DFT results

Calculations on a nonpolar o-phase (Pbcn) ZrO<sub>2</sub> (101) film with 5 layers of metal ions and vacuum on both sides (clean slab, indexed to a 5.0 × 5.6 × 5.2 Å bulk cell) with HSE06 on r2SCAN+rVV10 geometries (remark: not checked against measurements; the Pbcn crystal isn't quite a minimum; it may have no barrier to the lower form; only metastable; the k-mesh can miss a band edge) yield an electron affinity E<sub>ea</sub> of the termination with the higher vacuum energy, using the bulk conduction band edge of 1.08 eV and a bulk-referenced electron affinity (lower-vacuum-level side) of 0.67 eV.